DFT results

Zn substituting for La in A-La<sub>2</sub>O<sub>3</sub> (charge -2, spin 1/2, about Cs symmetry) was studied in PBEsol on HSE06 geometries (remark: this charge is never the stable one), where its total lanthanum spin population equals 0.19 electrons, its total oxygen spin population equals 0.39 electrons and its total zinc spin population equals 0.43 electrons.